DFT results

Sc3YAs4 (Cmmm, no. 65) was studied in r2SCAN meta-GGA, where its CIELAB lightness L* equals 70, its a* equals 1, its yellowness (b*) equals 1 and its colour coordinate C* (CIELAB) equals 1.